ScZn2Ga2 [I4/mmm], (100) surface, 5.9 Å film / HSE (remark: doubtful) / density of states within about 0.2 eV of the Fermi level: 0.622 states/eV per atom
OSn2Ti6 [P-3m1] / DFT-LDA / density of states within about 0.2 eV of the Fermi level: 1.033 states/eV per atom
Cu5Ni4 [I4/mmm], (101) slab, 9.5 Å thick film / GGA-PBEsol / density of states within about 0.2 eV of the Fermi level: 1.140 states/eV per atom / spin polarisation near the Fermi level: -51.76 % / largest spin moment on one atom: 0.393 μB
LaPd2Sn2 [C2/m] / HSE / density of states within about 0.2 eV of the Fermi level: 0.419 states/eV per atom
Mo6Ta5W [Immm], (001) slab, 13.5 Å thick film / GGA-PBEsol / density of states within about 0.2 eV of the Fermi level: 0.780 states/eV per atom
Hf2VC3 [P-3m1], (10-10) surface, 8.2 Å film / DFT-LDA / density of states within about 0.2 eV of the Fermi level: 0.475 states/eV per atom
As2PdZr [P4/nmm] / rVV10 / density of states within about 0.2 eV of the Fermi level: 0.587 states/eV per atom
BaCu2Ga5 [Immm], (010) slab, 14.2 Å thick film / HSE12s / density of states within about 0.2 eV of the Fermi level: 0.254 states/eV per atom
AuInLaZn2 [I-4m2], (100) slab, 6.5 Å thick film / GGA-PBEsol (remark: doubtful) / density of states within about 0.2 eV of the Fermi level: 0.780 states/eV per atom
Al2NiRh [Fm-3m], (110) slab, 8.3 Å thick film / r²SCAN / density of states within about 0.2 eV of the Fermi level: 0.401 states/eV per atom
Fe4Ge [I4/m] / HSE / density of states within about 0.2 eV of the Fermi level: 0.412 states/eV per atom / spin polarisation near the Fermi level: -44.25 % / largest spin moment on one atom: 2.874 μB
Br6K2V [Fm-3m] / GGA-PBEsol / density of states within about 0.2 eV of the Fermi level: 0.660 states/eV per atom / spin polarisation near the Fermi level: 100 % / shear modulus (Hill average): 6.09 GPa / Young's modulus (Hill average): 16.19 GPa / elastic constant C11: 19.83 GPa / elastic constant C12: 13.63 GPa
IrLaSn3 [I4mm], (100) slab, 4.8 Å thick film / HSE / density of states within about 0.2 eV of the Fermi level: 0.674 states/eV per atom
NiRu5 [R32], (10-10) slab, 4.0 Å thick film / GGA-PBEsol / density of states within about 0.2 eV of the Fermi level: 1.516 states/eV per atom
Co3FeGa2 [P4/mmm] / PBEsol+SOC / density of states within about 0.2 eV of the Fermi level: 0.496 states/eV per atom / largest spin moment on one atom: 2.767 μB / largest orbital moment on one atom, in size: 0.050 μB
Al3FeMn2 [P4/mmm], (101) slab, 8.1 Å thick film / r²SCAN (remark: doubtful) / density of states within about 0.2 eV of the Fermi level: 0.614 states/eV per atom / spin polarisation near the Fermi level: -24.96 % / largest spin moment on one atom: 3.876 μB
Hf2N3Y2 [C2/m] / HISS / density of states within about 0.2 eV of the Fermi level: 0.244 states/eV per atom
SnZr3, (001) slab, ca. 10 Å thick / MGGAC / density of states within about 0.2 eV of the Fermi level: 1.058 states/eV per atom
ScTi2Sb [Cmcm] / HLE17 / density of states within about 0.2 eV of the Fermi level: 1.130 states/eV per atom
Mo2RhTa3 [Cmmm], (010) slab, 6.7 Å thick film / r2SCAN+SOC / density of states within about 0.2 eV of the Fermi level: 0.958 states/eV per atom
V8W [I4/mmm], (101) slab, 11.3 Å thick film / r²SCAN / density of states within about 0.2 eV of the Fermi level: 1.245 states/eV per atom
Mg2PdSn2 [I41/amd], (001) slab, 9.8 Å thick film / N12 (remark: doubtful) / density of states within about 0.2 eV of the Fermi level: 0.447 states/eV per atom
Mo4Nb4W3, (110) slab, ~9 Å thick, indexed on the ordered crystal's axes, outermost W replaced by Cr / HSEsol / density of states within about 0.2 eV of the Fermi level: 0.590 states/eV per atom
HfPdZn4 [P4/mmm], (101) slab, 11.5 Å thick film / r2SCAN+SOC / density of states within about 0.2 eV of the Fermi level: 0.502 states/eV per atom